| compound | case | functional | remark | ground-state Bader charge of O [e] |
|---|---|---|---|---|
| hydroxylated monoclinic HfO2(-111), with 2.3 terminal OH and 2.3 bridging OH per nm² | O atom (in C9H17HfN2O3; bonded to 2 O) of the adsorbed product of the step O-Hf(C5H5)(NMe2)2* + O3 → O-Hf(C5H5)(NMe2)(NMeCH2-OOOH)* (earlier: HfCp(NMe2)3 binds at O-H and loses NMe2 as HNMe2), coverage 0.76 per nm² | r2SCAN on r2SCAN+rVV10 geometries | the product may have lower forms | -0.05 |